CO2 [Pbcn], at 4 GPa | DD-r2SCANH | theoretical minimum direct band gap 11.65 eV
Cd3Zn2STe4 [Cm], at 1 GPa | GGA-PBEsol | CBM effective mass 0.08 mₑ
C<sub>7</sub>H<sub>8</sub>O<sub>2</sub>Te [P-1, #2], at 2 GPa | r2SCAN+D3(BJ) (remark: without LO-TO splitting) | highest-frequency Γ mode without LO–TO splitting 3241 cm^-1
AgCaPb<sub>2</sub> [P4/nmm, #129] | DFT-LDA | stiffness matrix element C44 13.11 GPa | Poisson's ratio (Voigt–Reuss–Hill average) 0.348 | longitudinal sound speed in the polycrystalline material 2.872 km/s | transverse wave speed c<sub>T</sub> in a polycrystalline solid 1.385 km/s | Debye temperature from elastic constants 158.7 K
L12 TiPd3 [Pm-3m] | HSE | stiffness matrix element C44 115.1 GPa | Poisson's ratio (Voigt–Reuss–Hill average) 0.301 | longitudinal sound speed in the polycrystalline material 5.547 km/s | transverse wave speed c<sub>T</sub> in a polycrystalline solid 2.958 km/s | Debye temperature from elastic constants 401.9 K
ordered In<sub>0.75</sub>Al<sub>0.25</sub>Sb<sub>0.25</sub>P<sub>0.5</sub>As<sub>0.25</sub> [Ima2, #46], biaxially strained by +2% in the (001) plane | HSE | theoretical minimum direct band gap 0.637 eV | strain energy E<sub>s</sub> 5.970 meV/atom | mean biaxial stress (tension positive) 1.731 GPa
Nb3Ir4Ge4 [Immm] | GGA-PBEsol | density of electronic states g(E) within roughly 0.4 eV on either side of the Fermi level 0.548 states/eV per atom
B<sub>4</sub>Cr<sub>3</sub>W [Pc, #7], biaxially strained by +2.4% in the (001) plane | GGA-PBEsol | density of electronic states g(E) within roughly 0.4 eV on either side of the Fermi level 0.621 states/eV per atom | strain energy E<sub>s</sub> 19.79 meV/atom | mean biaxial stress (tension positive) 14.65 GPa
ZrTaV4 [Cm] | HSE (remark: doubtful: it includes the strain energy of another functional's geometry) | formation energy from the elements 0.0 eV per atom
Al<sub>3</sub>AsN<sub>2</sub> [I-4m2, #119] | r²SCAN | Debye temperature from elastic constants 616.5 K
O<sub>4</sub>SeZn [I4<sub>1</sub>/a, #88], using the ZnMoO<sub>4</sub> cell parameters | HSE | theoretical minimum direct band gap 3.509 eV
PbRhSc<sub>3</sub>SiY<sub>3</sub> [P-6, #174] | MS2 | theoretical bandgap 0.0 eV
LiNbO3-type O<sub>3</sub>SnZn [R3c, #161], +3.6% uniaxial strain parallel to [1-100] | GGA-PBEsol | CBM effective mass 0.18 mₑ
AsS [C2/c, #15], at 4.5 GPa | optB88-vdW | theoretical minimum direct band gap 1.071 eV
AgGePd<sub>2</sub> [P4/mmm, #123], using the Pd<sub>2</sub>AgSn cell parameters | GGA-PBEsol | density of electronic states g(E) within roughly 0.2 eV on either side of the Fermi level 0.692 states/eV per atom | average band velocity magnitude at E<sub>F</sub> 4.194 10⁵ m/s
CdFeSi<sub>5</sub> [Ama2, #40] | optPBE-vdW | mean atomic volume 16 Å³ per atom